## NbCo2Si2 (I4/mmm)
HSE12s results
computed band gap: 0.0 eV